First-principles data

With DD-PBE0 on HSE06 geometries, we obtain for the complex formed by W at the Hf position and the H interstitial (W(Hf)–Hᵢ) in m-HfO₂ (charge +1, spin 1, about C1 symmetry, nucleus: Hf with 7 O at 2.04 to 2.25 Å, 3.36 Å from the atom with the most spin, the higher in isotropic coupling's size of 2 such) a ∫(ρ↑ − ρ↓) dV over the atom's Voronoi cell of 0.005 electrons.
Calculations on the complex formed by a C-on-Si antisite defect and a C-on-Si antisite defect (C(Si)–C(Si)) in zinc-blende SiC (3C polytype, charge +1, spin 1/2, about Cs symmetry, nucleus: C with 4 C at 1.57 to 1.67 Å, part of the defect, 1.57 Å from the atom with the most spin) with r2SCAN on HSE06 geometries yield a ∫(ρ↑ − ρ↓) dV over the atom's Voronoi cell of -0.012 electrons.